First-principles data

According to HSE06 hybrid DFT, LiCdCl3 [Pm-3m, cubic] has a computed energy gap of 3.32 eV. According to M06-SX, Mg2CdZnO4 [P-4m2, tetragonal] (+0.5% uniaxial strain along [001]) has a computed energy gap of 3.18 eV.